Simulation summary

1. Hf2GeSi3 (#38), (115) face: DFT-r2SCAN γ_surf 1.58 J/m2
2. lanthanum tantalate (LaTaO4) (#4): DFT-HSE06 total magnetic moment per atom 0.00 μB per atom
3. K5AgPb3I12 (#1): HSEsol enthalpy of formation -1.09 eV/atom
4. Ga4GeBiAs2 (#25): DFT-r2SCAN enthalpy of formation -0.17 eV/atom